DFT results

DFT-r2SCAN predicts that Sc3Hf6Ir6PdPt2Bi3Sb6 [P3m1] has a net magnetic moment μ of 0.00 Bohr magnetons per atom.
DFT-r2SCAN predicts that InAlSi2O6 [I4_1/a] has a computed smallest direct gap of 4.22 eV.